With MACE-MPA-0 (machine-learned potential), we obtain for rhombohedral Nb2NaKO6 (No. 160) an enthalpy of formation of -2.58 eV per atom.